Computed values

Formula & Space group & Case & Method & Remark & Fermi contact term for ⁶⁹Ga [MHz] & Anisotropic part (A∥ − a_iso)/2 of the ⁶⁹Ga hyperfine interaction [MHz] \\
\hline
GaN (gallium nitride) & - & defect pair of substitutional aluminum on the gallium site and substitutional zinc on the gallium site, charge 0, spin 1/2, about C1 symmetry, nucleus: Ga with 4 N at 1.93 to 1.96 Å, 1.95 Å from the atom with the most spin, the highest in isotropic coupling's size of 3 such & DD-PBE0 on HSE06 geometries & the isotropic part lacks core polarization & -82.0 & 1.68 \\
beta-gallium oxide & C2/m & defect pair of substitutional beryllium on the gallium site and substitutional carbon on the oxygen site, charge 0, spin 1/2, on the Ga site with 4 O at a mean 1.84 Å and the O site with 3 Ga at a mean 1.87 Å, about C1 symmetry, nucleus: Ga with 4 O at 1.83 to 1.87 Å, 4.75 Å from the atom with the most spin & PBEsol on HSE06 geometries & this charge is never the stable one; the isotropic part lacks core polarization & 29.9 & 1.57 \\